Computed values

r2SCAN+rVV10 run on bilayer TaSe2Cl2 (remark: this method failed a lab check: work of separation) finished: interlayer separation energy = 0.231 J m⁻²
r2SCAN+rVV10 run on F-43m GaSb(110) on R-3m CsICl2(10-11) finished: work of interfacial separation = 1.06 J m⁻², shortest interatomic distance across the interface = 2.27 Å, interface dipole barrier = -0.53 eV
r2SCAN+rVV10 run on W (110) bonded to CrB-structured YSi (010) finished: work of separation (WoS) = 2.81 J m⁻², work of adhesion (limited to the metal's work of cohesion) = 2.81 J m⁻², contact angle = 106 degrees, metal–substrate distance = 1.85 Å
r2SCAN+rVV10 run on MgO (100) (Fm-3m)/Bi4Ge3O12 (110) (I-43d) interface finished: work of interfacial separation = 0.92 J m⁻², shortest interatomic distance across the interface = 1.85 Å, interface dipole barrier = -1.23 eV
r2SCAN+rVV10 run on InGaSb2 (100) (P-4m2) [zincblende (110)]/AlP (110) (F-43m) interface finished: work of interfacial separation = 0.74 J m⁻², shortest interatomic distance across the interface = 2.33 Å, interface dipole barrier = -0.52 eV
r2SCAN+rVV10 run on Pm-3m Cu3Au(110) on Pm-3m AuZn(110) finished: work of interfacial separation = 2.68 J m⁻², shortest interatomic distance across the interface = 2.42 Å, contact potential difference = -0.54 eV
r2SCAN+rVV10 run on Y2C (0001) (R-3m)/AlF3 (0001) (R-3c) interface (remark: this method failed a lab check: work of separation) finished: work of interfacial separation = 2.24 J m⁻²
r2SCAN+rVV10 run on Cu(111) on MgTiO3(10−14) (ilmenite structure) (remark: this method failed a lab check: a work of adhesion's change between two substrates) finished: work of separation (WoS) = 0.90 J m⁻², work of adhesion (limited to the metal's work of cohesion) = 0.90 J m⁻², contact angle = 121 degrees
r2SCAN+rVV10 run on Pm-3m YMg(100) on Pm-3m ScF3(100) (remark: this method failed a lab check: work of separation) finished: work of interfacial separation = 0.90 J m⁻²
r2SCAN+rVV10 run on ZnSnSb2 (110) (I-42d)/CaB2O4 (101) (Pbcn) interface finished: work of interfacial separation = 0.60 J m⁻², shortest interatomic distance across the interface = 2.00 Å, interface dipole barrier = 0.45 eV
r2SCAN+rVV10 run on LaSn3 (110) (Pm-3m)/BAs (110) (F-43m) interface (remark: this method failed a lab check: work of separation) finished: work of interfacial separation = 1.76 J m⁻²
r2SCAN+rVV10 run on Pt (111) bonded to rutile-structured SnO2 (110) (remark: this method failed a lab check: a work of adhesion's change between two substrates) finished: work of separation (WoS) = 1.66 J m⁻², work of adhesion (limited to the metal's work of cohesion) = 1.66 J m⁻², contact angle = 102 degrees
r2SCAN+rVV10 run on Bi (0001) bonded to Ti-ended 211 MAX-structured Ti2SnC (0001) finished: work of separation (WoS) = 1.83 J m⁻², contact angle = 0 degrees, metal–substrate distance = 2.43 Å
r2SCAN+rVV10 run on CuAl (10-1) (C2/m)/TiSb2 (112) (I4/mcm) interface finished: work of interfacial separation = 1.66 J m⁻², shortest interatomic distance across the interface = 2.54 Å, contact potential difference = -0.03 eV
r2SCAN+rVV10 run on Ba2ZnO3 (001) (C2/c)/BaSrTi2O6 (110) (I4mm) [perovskite (100)] interface finished: work of interfacial separation = 2.42 J m⁻², shortest interatomic distance across the interface = 1.83 Å, interface dipole barrier = -2.49 eV
r2SCAN+rVV10 run on PtTe (0001) (R-3m)/PtS (101) (P42/mmc) interface (remark: this method failed a lab check: work of separation) finished: work of interfacial separation = 0.73 J m⁻²
r2SCAN+rVV10 run on Ti (10-11) (P63/mmc)/BaTiO3 (100) (P4mm) interface (remark: this method failed a lab check: work of separation) finished: work of interfacial separation = 3.33 J m⁻²
r2SCAN+rVV10 run on Ti2AlN (0001) (P63/mmc)/CaNb2O4 (010) (Pbcm) interface (remark: this method failed a lab check: work of separation) finished: work of interfacial separation = 1.15 J m⁻²
r2SCAN+rVV10 run on Si3N4 (10-10) (P31c)/Mg2Si (110) (Fm-3m) interface finished: work of interfacial separation = 2.12 J m⁻², shortest interatomic distance across the interface = 1.95 Å, interface dipole barrier = 0.15 eV
r2SCAN+rVV10 run on SrS (100) (Fm-3m)/SiGe (110) (F-43m) interface finished: work of interfacial separation = 0.51 J m⁻², shortest interatomic distance across the interface = 2.29 Å, interface dipole barrier = -2.43 eV
r2SCAN+rVV10 run on ZrSi2 (021) (Cmcm)/TaSi2 (0001) (P6422) interface finished: work of interfacial separation = 2.97 J m⁻², shortest interatomic distance across the interface = 2.37 Å, contact potential difference = 0.65 eV
r2SCAN+rVV10 run on In (101) bonded to B-ended CuAl2-structured Ta2B (001) finished: work of separation (WoS) = 2.09 J m⁻², work of adhesion (limited to the metal's work of cohesion) = 1.03 J m⁻², contact angle = 0 degrees, metal–substrate distance = 1.84 Å
r2SCAN+rVV10 run on In4Sn3O12 (01-1) (P-1)/HfO2 (111) (Fm-3m) interface finished: work of interfacial separation = 2.34 J m⁻², shortest interatomic distance across the interface = 2.04 Å, interface dipole barrier = -0.20 eV
r2SCAN+rVV10 run on MgSb2O6 (100) (P42/mnm)/KO (010) (Cmce) interface finished: work of interfacial separation = 0.69 J m⁻², shortest interatomic distance across the interface = 2.51 Å, interface dipole barrier = 3.92 eV